KPbSeI (R3m) / AM05 (remark: doubtful: it includes the strain energy of another functional's geometry) / formation energy -0.96 eV per atom
Sc2InYN4 (Cm) / DFT-PBEsol / formation energy -1.44 eV per atom
BaPbF6 (R-3) / TPSS / formation energy -2.73 eV per atom
In3Ga2B2As7 (R3m) / N12 (remark: doubtful: it includes the strain energy of another functional's geometry) / formation energy 0.08 eV per atom